{"compound": "IrGe₄", "space_group": "P3₁21", "method": "DFT-r2SCAN", "bulk elastic modulus [GPa]": 123}
{"compound": "WAlGe", "space_group": "C2/c", "method": "DFT-r2SCAN", "bulk elastic modulus [GPa]": 185}
{"compound": "CaAcSb₂", "space_group": "P6₃/mmc", "method": "DFT-r2SCAN", "bulk elastic modulus [GPa]": 42}
{"compound": "Hf₂Mo₂C₃", "space_group": "C2/m", "method": "DFT-r2SCAN", "bulk elastic modulus [GPa]": 223}
{"compound": "CaTe₂", "space_group": "Pa3̄", "method": "r²SCAN+rVV10", "bulk elastic modulus [GPa]": 34}
{"compound": "GeSi₄Se₆", "space_group": "F4̄3m", "method": "DFT-r2SCAN", "bulk elastic modulus [GPa]": 37}
{"compound": "HfZr₂TiHg₄", "space_group": "P4/mmm", "method": "DFT-PBEsol", "bulk elastic modulus [GPa]": 120}
{"compound": "V₃CoBe₃B₂", "space_group": "P6̄2m", "method": "DFT-r2SCAN", "bulk elastic modulus [GPa]": 224}